Computed values

LaHBrI (space group P3m1, no. 156) by rev-vdW-DF2 → volume 27.4 Å³/atom
SiS2 (space group C2/m) by DFT (PBEsol) → bulk modulus 69 GPa